First-principles data

crystal  symmetry  case  functional  remark  result  measured
Ag2Sr  Fd-3m  cell parameters taken from NaAg2  revPBE  -  density of electronic states g(E) within roughly 0.2 eV on either side of the Fermi level 0.701 states/eV per atom  -
Cd2EuNa  P4/mmm  cell parameters taken from NaEuTl2  PBE  -  net spin moment 1.81 μ_B/atom  -
zirconium titanate  Pc  -3.6% biaxial strain parallel to (010), zero out-of-plane strain  LDA  -  strain energy 48.18 meV per atom; average in-plane stress (tensile positive) -21.72 GPa  -
zinc monoantimonide  P6/mmm  -  r2SCAN  doubtful  density of electronic states g(E) within roughly 0.2 eV on either side of the Fermi level 0.567 states/eV per atom; average electron speed at the Fermi level 11.04 10⁵ m/s  -
W2SSe3  -  freestanding sheet, biaxial strain ε_∥ = -0.5%  SCAN  -  strain energy 0.892 meV per atom; mean normal membrane stress (tension positive) -0.854 N/m  -
Cu2Au  I4/mmm  -  EAM (force field)  -  mean atomic volume 13.7 Å3/atom  -
MoWSeTe3  P3m1  -2.4% biaxial strain parallel to (0001), zero out-of-plane strain  PBE  -  computed minimum direct energy gap 0.928 eV  -
K3TeF  Pm-3m  (001)-plane biaxial strain: -2.4%  PET-OMat-S (machine-learned potential)  -  strain energy 5.354 meV per atom; average in-plane stress (tensile positive) -1.243 GPa  -
body-centered cubic silver  -  -  PBEsol  -  density of electronic states g(E) within roughly 0.2 eV on either side of the Fermi level 0.279 states/eV per atom; average electron speed at the Fermi level 13.75 10⁵ m/s; elastic constant C11 110.1 GPa; elastic constant C12 120.6 GPa; elastic constant C44 69.05 GPa  -
rock salt sodium bromide  Fm-3m  (111)-plane biaxial strain: +0.75%  HSE06  -  computed energy band gap 5.13 eV  unstrained NaBr (NaCl structure, Fm-3m): band gap = 7.5 eV (approximate value)
B4 magnesium selenide  -  -  PBE+D3(BJ)  -  mean atomic volume 25.8 Å3/atom  -
alpha-aluminum arsenate  -  -  SevenNet-l3i5 (machine-learned potential)  -  shear modulus (VRH average) 24.15 GPa; Young's modulus E in the Hill approximation 57.40 GPa; elastic constant C11 51.56 GPa; elastic constant C12 14.51 GPa; elastic constant C13 17.72 GPa; elastic constant C33 79.59 GPa  -
CuAu3I4  R-3m  -  PBE  -  density of electronic states g(E) within roughly 0.2 eV on either side of the Fermi level 0.448 states/eV per atom  -
SnNiAg2  Pm  -  PBE  -  mean atomic volume 17.5 Å3/atom  -
LaLiO2  P3m1  -  PBE  -  ρ 4.367 g/cm³; ⟨d_NN⟩ 2.201 Å; unit cell dimension a 4.094 Å; lattice constant c 4.657 Å; average distance from the Li site to its 5 nearest neighbors 2.352 Å  -
AlGa3O6  Cm  -2% axial strain in the [010] direction  GFN1-xTB (tight binding)  -  mean atomic volume 11.0 Å3/atom  -
NbHf2N3  I4/mmm  -2.4% axial strain in the [001] direction  r2SCAN  -  density of electronic states g(E) within roughly 0.2 eV on either side of the Fermi level 0.321 states/eV per atom; strain energy 12.29 meV per atom; axial stress under uniaxial loading (tensile positive) -15.03 GPa  -
Ga2SeS  R3m  -  PET-MAD-S 1.6+D3(BJ) (machine-learned potential)  -  lowest q = 0 optical phonon frequency ν_opt (minus sign if imaginary) 65.28 cm^-1  -
Nb4TiCN4  C2/m  +1% axial strain in the [100] direction  r2SCAN  -  density of electronic states g(E) within roughly 0.2 eV on either side of the Fermi level 0.395 states/eV per atom; strain energy 1.071 meV per atom; axial stress under uniaxial loading (tensile positive) 3.280 GPa  -
TiSiC2  P3m1  (0001)-plane biaxial strain: -2%  PBE  -  strain energy 9.711 meV per atom; average in-plane stress (tensile positive) -6.744 GPa  -
ZnCdCl4  -  freestanding sheet, biaxial strain ε_∥ = +2.4%  LDA  -  lowest q = 0 optical phonon frequency ν_opt (minus sign if imaginary) 58.09 cm^-1  -
BiCu2S3  P21/c  -  PET-OMat-S (machine-learned potential)  -  lowest q = 0 optical phonon frequency ν_opt (minus sign if imaginary) 31.09 cm^-1  -
Cd3S2Se  I-4m2  -  PBE+D3(BJ)  -  mean atomic volume 26.5 Å3/atom  -
GaAuHf  P-6m2  +4.5% biaxial strain parallel to (0001), zero out-of-plane strain  PBEsol  -  density of electronic states g(E) within roughly 0.2 eV on either side of the Fermi level 0.495 states/eV per atom  -